* fcc-Rh(111)/O/fcc-Rh(111) with an interfacial O areal density of 14.2 nm⁻², bottom to top, close-packed rows parallel, leads twinned: r2SCAN (remark: an idealized interface; a lower structure may exist) mean Bader charge of the interlayer's O atoms -0.82 e, shortest O-Rh distance 1.96 Å